DFT results

With transition-state theory on HSE06-D3(BJ)//r²SCAN+rVV10, we obtain for the reaction Sn (adatom) + Si (top layer) → Sn (top layer) + Si (adatom) (an adatom's exchange into the top layer) on clean Si0.75Ge0.25(001)-(2×1) surface of a layer commensurate with the silicon lattice (−1.0% in-plane strain) (periodic surface cell, 2.36 nm²) (remark: not checked against measurements; a spin crossing wasn't calculated; its electronic state is in doubt; one random arrangement of the alloy) a log10 of the rate constant of crossing the barrier in s⁻¹ (400 °C) of 1.3, a log10 of the rate constant of crossing the barrier in s⁻¹ (600 °C) of 3.9, a log10 of the rate constant of crossing the barrier in s⁻¹ (800 °C) of 5.6 and a log10 of the rate constant of crossing the barrier in s⁻¹ (1000 °C) of 6.7.
With RPBE ΔSCF on r²SCAN+rVV10 geometries, we obtain for a C atom (in C2H4; bonded to 2 H and C, and to Pt of the surface; one of 2 alike) of the adsorbed product of the step Et* → CH2=CH2* + H* (earlier: Et is adsorbed alone) on bare Pt(111) (coverage 0.94 per nm²) (remark: not checked against measurements; the program warned about the relaxation's electronic state; the product may have lower forms) a core-level C 1s binding-energy shift (relative to C bonded to 3 H and C in gaseous C2H6, after adding the adsorbate-free surface's work function) of -1.80 eV.